DFT results

formula; system; theory; remark; bond dissociation energy at 0 K [eV]
gas-phase dissociation InMe3(PMe3) → InMe3 + PMe3; -; B2GP-PLYP-D3(BJ)//ωB97X-D3(BJ); not checked against measurements; 0.81
reaction ZrFCl3(g) → ZrFCl2(g) + Cl(g); -; PBE0-D3(BJ)//ωB97X-D3(BJ); not checked against measurements; 4.91
dissociation of gaseous BF(NH3) into BF and NH3; -; r²SCAN-D4//ωB97X-D3(BJ); not checked against measurements; 0.08
the gas-phase dissociation Ga(OH)3 → Ga(OH)2 + OH; -; ωB97M-V//ωB97X-D3(BJ); not checked against measurements; 4.29
gas-phase dissociation ZrCpMe → ZrCp + CH3; -; ωB97M-V//ωB97X-D3(BJ); "not checked against measurements; a ground state's spin is unsure"; 3.11
gas-phase dissociation GaBr3(PMe3) → GaBr2(PMe3) + Br; -; B2GP-PLYP-D3(BJ)//ωB97X-D3(BJ); not checked against measurements; 3.91
gas-phase dissociation Sb(NMe2)3 → Sb(NMe2)2 + NMe2; -; PBE0-D3(BJ)//ωB97X-D3(BJ); not checked against measurements; 2.21
gas-phase dissociation AlMe2(SiMe3) → AlMe(SiMe3) + CH3; -; ωB97M-V//ωB97X-D3(BJ); not checked against measurements; 3.50
the gas-phase dissociation AuCl(PH3) → AuCl + PH3; -; r²SCAN-D4//ωB97X-D3(BJ); not checked against measurements; 2.60
gas-phase dissociation MoCl3(OEt) → MoCl3 + OEt; -; ωB97M-V//ωB97X-D3(BJ); "not checked against measurements; a structure keeps a stray imaginary mode"; 3.19
the gas-phase dissociation Si3Cl8 → SiCl3SiCl2SiCl2 + Cl; parent molecule: octachlorotrisilane; B2GP-PLYP-D3(BJ)//ωB97X-D3(BJ); not checked against measurements; 4.49
homolytic cleavage of the C–H bond in gaseous CH; -; B2GP-PLYP-D3(BJ)//ωB97X-D3(BJ); not checked against measurements; 3.36